DFT results

* MoTi3N4 (Pmmm): GFN1-xTB (tight binding) lowest zone-center optical phonon frequency (negative if imaginary) -70.47 cm-1